{"compound": "HfZr3CN3", "space_group": "Pm-3m", "method": "r2SCAN", "calculated E_gap [eV]": 0.00}
{"compound": "Ga₁₂Al₃BP₁₆", "space_group": "I-43m", "method": "r2SCANh", "calculated E_gap [eV]": 2.27}
{"compound": "Mg4NiRh", "space_group": "I422", "method": "r2SCAN+rVV10", "calculated E_gap [eV]": 0.00}
{"compound": "pyroxene-type BiGaO₃", "method": "DD-RSH-CAM with spin-orbit coupling", "calculated E_gap [eV]": 3.71}
{"compound": "CaSnF6", "space_group": "R-3", "method": "HSE06", "calculated E_gap [eV]": 8.15}
{"compound": "tin(II) sulfate", "space_group": "P-1", "method": "HSE06", "calculated E_gap [eV]": 4.47}
{"compound": "Sr₃La(CN₂)₂F₅", "space_group": "Cm", "method": "r2SCAN", "calculated E_gap [eV]": 4.28}
{"compound": "AsSe₂", "space_group": "C2", "method": "HSE06", "calculated E_gap [eV]": 1.64}
{"compound": "ordered Mg₀.₅Zn₀.₅SnS₃O₁₂", "space_group": "R3", "method": "r2SCANh", "calculated E_gap [eV]": 4.90}
{"compound": "Al₃₁HfO₄₈", "space_group": "R3", "method": "HSE06", "calculated E_gap [eV]": 1.49}
{"compound": "CuInGeS₄", "space_group": "I-4", "method": "HSE06", "calculated E_gap [eV]": 2.44}
{"compound": "bismuth metasilicate", "space_group": "Cmc2₁", "method": "an optimally tuned hybrid with spin-orbit coupling", "calculated E_gap [eV]": 4.39}